{"formula": "intergranular manganese diffusion along the Σ3(112)[1-10] symmetrical tilt boundary in fcc copper", "xc": "PBEsol", "remark": "the same calculation in r2SCAN missed its lab check", "Em of the substitutional Mn–Cu vacancy pair along [1-10] [eV]": 0.57, "Em of the substitutional Mn–Cu vacancy pair along [11-1] [eV]": 0.83, "Mn interstitial(cy) migration barrier along [1-10] [eV]": 0.77, "Mn interstitial(cy) migration barrier along [11-1] [eV]": 0.78}